First-principles data

tetragonal copper cadmium germanium selenide ((001) biaxial strain, ε = -1.2%) was studied in DFT-LDA, where its V/N equals 21.9 Å3/atom. ordered Mo0.25W0.75O3 (Pm, monoclinic) ((001) biaxial strain, ε = +1.6%) was studied in PET-MAD-S 1.6 (machine-learned potential) (remark: without LO-TO splitting), where its ω_max(Γ) equals 987 cm-1. Al2Co5 (R-3m, rhombohedral) was studied in SevenNet-0 (machine-learned potential), where its compression modulus equals 218 GPa. selenious anhydride (C2/c, monoclinic) was studied in HSE06+D3(BJ) (remark: doubtful: it relaxed to a cell whose proportions differ from the given one's by over 8%), where its min. optical phonon freq. at Γ (imag. as negative) equals 122.9 cm-1.